Calculated properties

DFT-PBEsol gives a Sn<sub>3</sub>TeSe<sub>3</sub>(001) slab (P2<sub>1</sub>/m) (d<sub>slab</sub> = 11.6 Å) a work function of 4.56 eV.
HSEsol predicts that a MgLaRhGe<sub>2</sub>(100) slab (I-4m2) (d<sub>slab</sub> = 12.5 Å) has a work function of 3.62 eV.
DFT-HSE06 gives a rocksalt gallium monotelluride(110) slab (Fm-3m) (d<sub>slab</sub> = 6.1 Å) (remark: doubtful) a work function of 4.67 eV.
DFT-PBEsol gives a MgPd<sub>6</sub>Ag<sub>5</sub>(010) slab (Cmmm) (d<sub>slab</sub> = 18.0 Å) a work function of 4.90 eV.
DFT-HSE06 predicts that a CaPt<sub>3</sub>P(100) slab (I4mm) (d<sub>slab</sub> = 4.0 Å) has a work function of 3.79 eV.
vdW-DF gives a MgCoO<sub>3</sub>(0001) slab (R-3) (d<sub>slab</sub> = 18.0 Å) a work function of 6.97 eV.
rev-vdW-DF2 gives a two-dimensional structure of CaC<sub>12</sub> (P6/mmm) (number of layers: 2) a work function of 3.76 eV.
DFT (LDA) gives a TiV<sub>2</sub>(10-10) slab (P6<sub>3</sub>/mmc) (d<sub>slab</sub> = 13.0 Å) a work function of 4.19 eV.
DFT-HSE06 predicts that a (100)-oriented film of Ta<sub>3</sub>Mo (thickness ≈ 9 Å, indexed as {110} in the underlying cubic cell) has a work function of 4.83 eV.
DFT-PBEsol predicts that a Zr<sub>2</sub>Co<sub>3</sub>Al(10-10) slab (P6<sub>3</sub>/mmc) (d<sub>slab</sub> = 8.7 Å) has a work function of 3.88 eV.
DFT (LDA) predicts that a MoCr(010) slab (Cmmm) (d<sub>slab</sub> = 12.8 Å) has a work function of 4.54 eV.
HISS predicts that a Zr<sub>3</sub>RuFe<sub>2</sub>(101) slab (P4/mmm) (d<sub>slab</sub> = 9.0 Å) (remark: doubtful) has a work function of 3.72 eV.
DFT-HSE06 gives a (110) film of Sc2PdCu2 (about 12 Å thick (on the ordered crystal's own axes), with Ni for the outermost Cu) a work function of 3.45 eV.
DFT-HSE06 gives a (001) slab of NiSb<sub>2</sub> (nickel diantimonide) (Pa-3) (d<sub>slab</sub> = 9.3 Å) a work function of 4.31 eV.
DFT-HSE06 gives a ScZrRh<sub>2</sub>(110) slab (Fm-3m) (d<sub>slab</sub> = 6.8 Å) a work function of 4.11 eV.
r2SCAN+SOC gives the (001) surface of Au2Ag3 (C2/m) (4.5 Å film) a work function of 4.40 eV.
DFT-HSE06 gives a C14 Laves phase KNa<sub>2</sub>(10-10) slab (d<sub>slab</sub> = 6.3 Å) a work function of 2.51 eV.
vdW-DF2 gives a (110)-oriented film of SrMgLaIn (roughly 14 Å in thickness, outermost In sites occupied by Cd) a work function of 3.32 eV.
DFT-PBEsol predicts that a BaPt<sub>3</sub>(10-10) slab (R-3m) (d<sub>slab</sub> = 6.6 Å) has a work function of 3.77 eV.
SG4 gives a Zr<sub>2</sub>IrZn(010) slab (P2<sub>1</sub>/m) (d<sub>slab</sub> = 8.6 Å) a work function of 3.85 eV.
r2SCAN+SOC predicts that a MgInSnBi(110) slab (P4mm) (d<sub>slab</sub> = 7.3 Å) has a work function of 4.08 eV.
HSEsol predicts that an Ag<sub>3</sub>Al<sub>7</sub>(110) slab (C2/m) (d<sub>slab</sub> = 11.5 Å) has a work function of 4.07 eV.
DFT-HSE06 gives the (001) surface of Ir2Co (C2/m) (12.0 Å film) a work function of 5.12 eV.
DFT-PBEsol gives a Ba<sub>4</sub>Zn<sub>2</sub>In(10-11) slab (R-3m) (d<sub>slab</sub> = 4.9 Å) a work function of 2.14 eV.
DFT-r2SCAN gives the (010) surface of Nb2TiC3 (C2/m) (4.7 Å film) a work function of 3.90 eV.
DFT (LDA) gives a Ti<sub>2</sub>Mo(001) slab (I4/mmm) (d<sub>slab</sub> = 14.1 Å) a work function of 3.67 eV.
DFT-HSE06 predicts that a (110) film of Sr2PdCuAs4 (about 8 Å thick (on the ordered crystal's own axes), with Ni for the outermost Pd) has a work function of 3.75 eV.
DFT-r2SCAN predicts that the (11-20) surface of BaSrMgPd (R3m) (4.6 Å film) has a work function of 2.47 eV.
DFT-HSE06 gives the (10-10) surface of InTeS2 (R-3m) (4.4 Å film) (remark: doubtful) a work function of 5.42 eV.
PBEsol+SOC gives a BaMnP<sub>2</sub>Se<sub>8</sub>(10-10) slab (P-3) (d<sub>slab</sub> = 5.3 Å) a work function of 5.25 eV.
DFT-HSE06 predicts that a WRu<sub>4</sub>Al<sub>3</sub>(100) slab (I4/mmm) (d<sub>slab</sub> = 10.6 Å) has a work function of 4.79 eV.
r2SCAN+rVV10 predicts that a RuIrO<sub>4</sub>(110) slab (I4<sub>1</sub>md) (d<sub>slab</sub> = 8.9 Å) has a work function of 5.94 eV.